[r2SCAN+rVV10] AuS2Br2 (P-1): electrons per atom (filled shells, Au 5d) = 9.3, band centre from the valence band top (filled shells, Au 5d) = -4.14 eV, electrons per atom (filled shells, S 3p) = 4.1, electrons per atom (filled shells, Br 4p) = 5.3, band centre from the valence band top (filled shells, Br 4p) = -2.49 eV
[r2SCAN] LaNiPt (P-6m2): electrons per atom (filled shells, Pt 5d) = 9.0, band centre from the Fermi level (filled shells, Pt 5d) = -3.72 eV
[r2SCAN] Y2NbIr4Ge3 (P-4m2): electrons per atom (filled shells, Y 4d) = 2.0, band centre from the Fermi level (filled shells, Y 4d) = -2.75 eV, electrons per atom (filled shells, Nb 4d) = 4.2, band centre from the Fermi level (filled shells, Nb 4d) = -3.01 eV, electrons per atom (filled shells, Ir 5d) = 8.1, band centre from the Fermi level (filled shells, Ir 5d) = -3.26 eV
[r2SCAN+rVV10] SnSbTe4 (C2/m): electrons per atom (filled shells, Te 5s) = 1.9, band centre from the Fermi level (filled shells, Te 5s) = -11.14 eV, electrons per atom (filled shells, Te 5p) = 4.2, band centre from the Fermi level (filled shells, Te 5p) = -2.70 eV
[r2SCAN] Sr3Ca2Pt2 (C2/m): electrons per atom (filled shells, Pt 5d) = 9.6, band centre from the Fermi level (filled shells, Pt 5d) = -2.95 eV
[r2SCAN] Ag2VO3F (P2_1/c): electrons per atom (filled shells, F 2p) = 5.7, band centre from the valence band top (filled shells, F 2p) = -3.93 eV
[r2SCAN] Ba5Pb3 (I4/mcm): electrons per atom (filled shells, Ba 5p) = 6.0, band centre from the Fermi level (filled shells, Ba 5p) = -14.32 eV, electrons per atom (filled shells, Pb 6s) = 1.8, band centre from the Fermi level (filled shells, Pb 6s) = -7.88 eV, electrons per atom (filled shells, Pb 6p) = 4.1, band centre from the Fermi level (filled shells, Pb 6p) = -1.04 eV
[r2SCAN+rVV10] Ca8As3PI4 (R-3m): electrons per atom (filled shells, I 5p) = 5.7, band centre from the valence band top (filled shells, I 5p) = -3.72 eV
[r2SCAN] Zr2Mn3Si (P6_3/mmc): electrons per atom (filled shells, Zr 4d) = 3.2, band centre from the Fermi level (filled shells, Zr 4d) = -1.85 eV, electrons per atom (filled shells, Mn 3d) = 5.7, band centre from the Fermi level (filled shells, Mn 3d) = -2.50 eV, electrons per atom (filled shells, Si 3p) = 3.4, band centre from the Fermi level (filled shells, Si 3p) = -3.47 eV
[r2SCAN+rVV10] Ba3As4P (Pnma): electrons per atom (filled shells, P 3p) = 3.3, band centre from the Fermi level (filled shells, P 3p) = -5.08 eV
[r2SCAN] SrAuAl (P6_3/mmc): electrons per atom (filled shells, Au 5d) = 9.7, band centre from the Fermi level (filled shells, Au 5d) = -5.02 eV, electrons per atom (filled shells, Al 3p) = 2.7, band centre from the Fermi level (filled shells, Al 3p) = -2.09 eV
[r2SCAN+U+rVV10] NaVI4 (P-1): electrons per atom (filled shells, V 3d) = 3.5, band centre from the valence band top (filled shells, V 3d) = -1.87 eV, electrons per atom (filled shells, I 5p) = 5.4, band centre from the valence band top (filled shells, I 5p) = -1.92 eV